{"formula": "InAs", "case": "interstitial Mg (Mg_i), in the growth that favours it most", "xc": "r2SCAN+rVV10 with HSE06 band edges", "remark": "further charges may be stable", "defect formation energy at mid-gap [eV]": 0.39}
{"formula": "RbAuSe(100)", "sg": "Cmcm, #63", "case": "RbAuSe termination above RbAuSe, from the bulk band edges", "xc": "HSE06 hybrid DFT", "electron affinity χ [eV]": 2.18}
{"formula": "LiSr2(CN2)Br3", "sg": "Fd-3m, #227", "case": "Sr antisite on the Li site (Sr_Li), in the growth that favours it most", "xc": "r2SCAN with HSE06 band edges", "remark": "further charges may be stable", "formation energy in the +1 charge state with the Fermi level at the valence band maximum [eV]": -3.27, "formation energy in the 0 charge state with the Fermi level at the valence band maximum [eV]": 1.21, "formation energy in the -1 charge state with the Fermi level at the valence band maximum [eV]": 7.42}
{"formula": "K2AgSb", "sg": "Cmcm", "case": "Te on Sb's site", "xc": "r2SCAN+rVV10 with HSE06 band edges", "(+/0) donor level above the valence band [eV]": 1.64, "(+/0) donor level below the conduction band [eV]": 0.05}